MgO (Fm-3m), in shear on (001) along [100], other stresses relaxed / DFT-PBEsol (remark: not checked against measurements) / engineering shear strain at peak shear stress: 24.5 %
Ta (Im-3m), in shear on (110) along [001], other stresses relaxed / DFT (r2SCAN) (remark: not checked against measurements; in r2SCAN an instability sets in before the peak) / engineering shear strain at peak shear stress: 31.5 %
Al2O3 (R-3c), corundum structure, (0001)[1-100] shear, all other stress components relaxed / DFT-PBEsol (remark: not checked against measurements) / engineering shear strain at peak shear stress: 18.8 %
RuAl (Pm-3m), pure shear stress on the (112) plane in the [11-1] direction / RPBE (remark: not checked against measurements; in r2SCAN an instability sets in before the peak) / engineering shear strain at peak shear stress: 26.1 %
CdTe (F-43m), pure shear stress on the (111) plane in the [11-2] direction / RPBE (remark: not checked against measurements; another distortion may set in much earlier) / engineering shear strain at peak shear stress: 56 %
PtAl2 (Fm-3m), fluorite-type structure, in shear on (001) along [100], other stresses relaxed / DFT-PBEsol (remark: not checked against measurements; in r2SCAN an instability sets in before the peak) / engineering shear strain at peak shear stress: 9.6 %
AlN (P6_3mc), wurtzite, (11-22)[11-2-3] shear, all other stress components relaxed / RPBE (remark: not checked against measurements) / engineering shear strain at peak shear stress: 14.7 %
Nb (Im-3m), pure shear stress on the (123) plane in the [-1-11] direction / RPBE (remark: not checked against measurements) / engineering shear strain at peak shear stress: 21 %
Al (Fm-3m), pure shear stress on the (001) plane in the [110] direction / RPBE (remark: not checked against measurements; in r2SCAN an instability sets in before the peak) / engineering shear strain at peak shear stress: 21 %
TiSi2 (Fddd), structure type C54, axis convention c > a > b, shear plane (011), shear direction [01-1], other σij = 0 / DFT-PBEsol (remark: not checked against measurements; in r2SCAN an instability sets in before the peak) / engineering shear strain at peak shear stress: 24.5 %
AlAs (F-43m), pure shear stress on the (111) plane in the [1-10] direction / DFT-PBEsol (remark: not checked against measurements) / engineering shear strain at peak shear stress: 28 %
Si (Fd-3m), pure shear stress on the (111) plane in the [-1-12] direction / DFT (r2SCAN) (remark: not checked against measurements; in r2SCAN an instability sets in before the peak) / engineering shear strain at peak shear stress: 24.5 %
SiC (P63mc), 4H polytype, in shear on (11-20) along [0001], other stresses relaxed / DFT-PBEsol (remark: not checked against measurements; in r2SCAN an instability sets in before the peak; the crystal gives way abruptly) / engineering shear strain at peak shear stress: 35 %
RhAl (Pm-3m), pure shear stress on the (112) plane in the [-1-11] direction / RPBE (remark: not checked against measurements) / engineering shear strain at peak shear stress: 31.5 %
C (Fd-3m), in shear on (001) along [110], other stresses relaxed / DFT-PBEsol (remark: not checked against measurements; in r2SCAN an instability sets in before the peak) / engineering shear strain at peak shear stress: 22 %
Ni (Fm-3m), pure shear stress on the (110) plane in the [1-10] direction / RPBE (remark: not checked against measurements) / engineering shear strain at peak shear stress: 17.5 %